Pt on Ta's site in amorphous Ta50C25N25 (mean over sites) was studied in PBEsol on r2SCAN geometries (remark: not checked against measurements; a learned potential made the glass; some hops end in hardly any well; sites were chosen for an easy hop of the host's atom), where its barrier to hop into a neighbouring Ta vacancy equals 0.46 eV.
Within r2SCAN meta-GGA, substitutional Pd on the Ta site in amorphous TaB2 (arithmetic mean over sites) (remark: not checked against measurements; a learned potential made the glass; sites were chosen for an easy hop of the host's atom) is found to have a barrier to hop into a neighbouring Ta vacancy of 0.50 eV.
substitutional Bi on the Ta site in amorphous Ta4N5 (arithmetic mean over sites) was studied in PBEsol on r2SCAN geometries (remark: not checked against measurements; a learned potential made the glass; only 2 sites gave a value; sites were chosen for an easy hop of the host's atom), where its barrier to hop into a neighbouring Ta vacancy equals 1.38 eV.
Within PBEsol on r2SCAN geometries, Be on Ta's site in amorphous Ta4N5 (mean over sites) (remark: not checked against measurements; a learned potential made the glass; some hops don't start from their lowest state; only 2 sites gave a value; sites were chosen for an easy hop of the host's atom) is found to have a barrier to hop into a neighbouring Ta vacancy of 0.22 eV.
Within r2SCAN meta-GGA, P on Ta's site in amorphous Ta40W35Si25 (mean over sites) (remark: not checked against measurements; a learned potential made the glass; only 1 site gave a value; sites were chosen for an easy hop of the host's atom) is found to have a barrier to hop into a neighbouring Ta vacancy of 0.34 eV.